First-principles data

Task: estimate the PET-OMat-S (machine-learned potential) result for the (110) face of Fe₄Co₃Pd (#141) (4.1 Å thick film).
Answer: specific surface energy 1.93 J m-2

Q: What does HSE06 hybrid DFT give for the (010) face of FeAsTe (#14) (12.1 Å thick film)?
A: The mean NN distance is 2.383 Å, the height difference between the highest and lowest nuclei in the film is 11.01 Å and the minimum atomic pair distance r_min is 2.290 Å.

Q: What does r2SCAN meta-GGA give for the Co_Ni defect (next to 3 Ni, 6 Ru and 5 Si) in RuNiSi (#156) (on 1 of 12 sublattice sites)?
A: The density of states N(E) averaged over approximately EF ± 0.4 eV is 0.573 states/eV per atom.

Q: What does r2SCAN+D3(BJ)+SOC give for Ti₆CSb₂ (#225)?
A: The calculated bandgap energy is 0.00 eV.